Formula  Space group  Theory  Total-energy difference E − E_P2/c [meV/atom]
CoFe  Cmmm  PET-OMat-S (machine-learned potential)  -15.69